Q: What does r2SCAN give for HfZr3N4 (space group Pm-3m)?
A: The formation energy per atom is -1.93 eV per atom.

Task: estimate the r2SCAN result for monoclinic Cs3SrSiS4Br (space group P2_1/c).
Answer: net magnetic moment μ 0.00 μ_B/atom

Q: What does r2SCAN+rVV10 give for triclinic sodium bismuth double tungstate (space group P-1)?
A: The dn_avg/dP is 14.23 10⁻³ per GPa, the largest stress-optical coefficient is 13.9 per TPa, the maximum M_2 (longitudinal acoustic mode) is 17.42 10⁻¹⁵ s³/kg and the Brillouin figure (n⁷p²/ρv)_max is 449 10⁻⁹ m² s/kg.

Task: estimate the r2SCAN+U result for tetragonal copper(II) gallate (space group I4_1/amd).
Answer: formation energy per atom -1.74 eV per atom
Experiment gives CuGa2O4 (Fd-3m) a formation enthalpy of -1228 kJ/mol, or -1.8182 eV/atom (298 K).

Task: estimate the r2SCAN+rVV10 result for TiP2O7 (space group Pc).
Answer: G-modulus 35 GPa and E 89 GPa

Task: estimate the r2SCAN result for tetragonal SmPd5Ag2 (space group I4/mmm) (remark: 4f levels left out).
Answer: calculated E_g 0.00 eV

Q: What does r2SCAN give for rhombohedral YAuO2 (space group R-3m)?
A: The volume is 16.5 Å³ per atom.

Q: What does r2SCAN give for hexagonal HfZr(10-11) (space group P-6m2)?
A: The surface energy γ is 1.85 J/m^2.

Task: estimate the r2SCAN result for orthorhombic Ni5Al6O14 (space group Pmma).
Answer: mass per unit volume 4.82 g/cc, energy relative to competing phases 21 meV atom⁻¹ and atomization energy per atom 5.82 eV per atom

Q: What does r2SCAN give for orthorhombic RhGa3(111) (space group Cmcm)?
A: The surface energy γ is 1.05 J/m^2.

Task: estimate the r2SCAN+rVV10 result for orthorhombic Zn11(CN2)10(OH)F (space group Imm2).
Answer: mass per unit volume 3.41 g/cc, energy relative to competing phases 21 meV atom⁻¹ and atomization energy per atom 4.79 eV per atom

Q: What does HSE06 give for tetragonal Zn4SeS3 (space group I-42m)?
A: The calculated lowest direct bandgap is 3.09 eV and the calculated SOC-corrected band gap is 3.03 eV.

Q: What does r2SCAN+rVV10 give for AcTa2O6 (space group Cmmm)?
A: The formation energy per atom is -3.33 eV per atom.

Q: What does HSE06 give for monoclinic Dy6WO12 (space group P2_1/c) (remark: 4f levels left out)?
A: The calculated E_g is 4.32 eV.

Task: estimate the r2SCAN result for monoclinic Cu6Mn2S5 (space group Cc).
Answer: mass per unit volume 5.02 g/cc, energy relative to competing phases 28 meV atom⁻¹ and atomization energy per atom 3.90 eV per atom

Task: estimate the HSE06 result for rhombohedral CaZnSi7P2 (space group R3m).
Answer: mass per unit volume 2.70 g/cc and energy relative to competing phases 162 meV atom⁻¹